First-principles data

- Y4TaN5 (I4), (110) surface, 15.8 Å film: HSEsol mean density of states in a window of roughly ±0.2 eV centred on E<sub>F</sub> 0.316 states/eV per atom